Simulation summary

auricupride (AuCu₃), pressurized to 4 GPa; SCAN (remark: doubtful); Fermi velocity averaged over the Fermi surface 8.674 10⁵ m/s
hexagonal close-packed elemental magnesium; DFT (PBE) (remark: doubtful); Fermi velocity averaged over the Fermi surface 9.203 10⁵ m/s